Formula	Space group	Case	Theory	Remark	Highest Γ-point phonon frequency [cm-1]	lab value
4H-germanium	P6_3/mmc, no. 194	biaxially strained by -1.5% in the (0001) plane	PBEsol	without LO-TO splitting	296	unstrained Ge (diamond, Fd-3m): highest zone-centre phonon 300.7 cm⁻¹ (single crystal, 298 K, Raman scattering)
cubic LaAlO3	Pm-3m	-	PBEsol	without LO-TO splitting	677	-
ZrPtS4	C2/m	+0.8% uniaxial strain along [001]	PET-OMAD-S+D3(BJ) (machine-learned potential)	without LO-TO splitting	354	-
Hf4Al2CN	P-3m1	-	SevenNet-l3i5 (machine-learned potential)	without LO-TO splitting	531	-